{"compound": "rutile TiO₂ supercell (8 formula units) containing 1 oxygen vacancy and 1 Mg substituting for Ti", "system": "lowest arrangement found, (101) film clamped to the lattice of MoO2, space group P1, the ideal rutile cell's axes, single domain at 0 K and fixed strain", "method": "LDA", "remark": "the same calculation in r2SCAN+rVV10 missed its lab check; for one orientation of the dopants; the cell is polar, so this may be a frozen ferroelectric's response; undoped rutile TiO2 comes out much too soft", "lowest principal static k-value": 68.7, "principal static dielectric constant ε2 (ε1 ≤ ε2 ≤ ε3)": 82.3, "largest eigenvalue of the static dielectric tensor": 165}
{"compound": "cubic La₃Al", "space_group": "Pm3̄m", "system": "r2SCAN structure", "method": "HSE06", "remark": "the lattice has imaginary phonons at 295 K in one or more functionals", "ρ₀λ product (constant mean free path approximation) [×10⁻¹⁶ Ω m²]": 11.7}
{"compound": "filled Re3B-type V₃PN", "method": "RPBE + Boltzmann transport", "remark": "the same calculation in r2SCAN missed its lab check; the phonons aren't converged; the mean free path is too short for Boltzmann transport to be reliable", "phonon-limited electron mean free path at 295 K along the a axis, calculated as ρλ divided by the phonon-limited resistivity [nm]": 0.963, "electron mean free path λ along b at 295 K, from the ρλ product and the phonon-limited resistivity [nm]": 1.26, "phonon-limited electron mean free path at 295 K along the c axis, calculated as ρλ divided by the phonon-limited resistivity [nm]": 1.31, "a-axis electron mean free path at 295 K (current-weighted average) [nm]": 1.23, "current-weighted average electronic mean free path in the b direction at 295 K [nm]": 1.41, "current-weighted electron MFP along c at 295 K [nm]": 1.49}
{"compound": "a-InGaZnO₄ obtained at a quenching rate of 3 K ps⁻¹", "system": "O atom (bonded to 1 In and 2 Ga; 3.65 Å from the defect) at interstitial H (charge +1; as a hydroxyl; nearest metals In at 2.6 Å, Zn at 2.6 Å, In at 2.6 Å, Ga at 2.7 Å and Zn at 2.9 Å)", "method": "r2SCAN", "remark": "not checked against measurements; a learned potential made the glass; includes a lasting rearrangement of the glass; without the cell's charged background, about 0.2 eV higher per unit of positive charge; with the core hole its sign may differ", "initial-state O 1s core-level shift (CLS) from the mean O binding energy in the defect-free film [eV]": 0.26, "initial-state O 1s core-level binding energy shift relative to the same atom in the defect-free structure [eV]": -0.07}
{"compound": "gaseous CoBr⁻", "system": "quartet, anion of: cobalt monobromide", "method": "ωB97X-D3(BJ)", "remark": "a ground state's spin is unsure", "ZPVE [eV]": 0.013, "ω_harm [cm-1]": 205}
{"compound": "dissociation of adsorbed Ru(C₆H₆) into Ru* and C₆H₆* on Ru(0001)", "method": "harmonic transition-state theory on RPBE//rev-vdW-DF2", "remark": "DFT didn't follow the whole path", "log10 of the forward rate coefficient in s⁻¹ at 200 °C": -2.7, "log10 of the forward rate coefficient in s⁻¹ at 300 °C": -0.2, "log10 of the forward rate coefficient in s⁻¹ at 400 °C": 1.5, "300 °C reverse rate constant per site at unit coverages, log10(k/s⁻¹)": 2.8}
{"compound": "cubic molybdenum", "space_group": "Im3̄m", "system": "Ti diffusion by exchange with a vacancy, on Mo's site, paired with a vacancy of Mo", "method": "PBEsol on r²SCAN geometries", "remark": "the same calculation in r2SCAN missed its lab check on differences between solutes", "diffusion activation energy at the equilibrium vacancy concentration [eV]": 4.38, "activation energy of diffusion at a fixed vacancy concentration [eV]": 1.40}
{"compound": "a shorted capacitor of wurtzite Ga0.67Sc0.33N (0001) between Ta-ended TaN(111) electrodes", "system": "8 cation planes thick, ordered alloy with zigzag chains of the rarer cation, rock-salt TaN strained to fit the film, single domain, planes counted from the interface that the polarization points away from", "method": "r²SCAN+rVV10", "remark": "not checked against measurements; the electrode is strained by up to 6.5%; an interface reacted", "average atoms-in-molecules (AIM) charge per cation in cation layer 1 [e]": 0.84, "average atoms-in-molecules (AIM) charge per cation in cation layer 2 [e]": 1.70, "average atoms-in-molecules (AIM) charge per cation in cation layer 3 [e]": 1.70, "average atoms-in-molecules (AIM) charge per cation in cation layer 4 [e]": 1.70, "average atoms-in-molecules (AIM) charge per cation in cation layer 5 [e]": 1.70, "average atoms-in-molecules (AIM) charge per cation in cation layer 6 [e]": 1.68}